## Hg7SeTe6 (space group R3m, No. 160)
rVV10 results
calculated band gap: 0.00 eV

## VNi6Bi (space group P4/mmm, No. 123), -3% biaxial strain in the (001) plane, other dimensions held
LDA results
calculated band gap: 0.00 eV

## chalcopyrite CuInS2, +1.5% biaxial strain in the (001) plane
HSE06 results
calculated band gap: 1.17 eV
experiment: unstrained CuInS2 (I-42d): band gap = 1.55 eV (bulk)

## Sn2As2Te5 (space group P-3m1, No. 164), -1% biaxial strain in the (0001) plane
LDA results
calculated band gap: 0.21 eV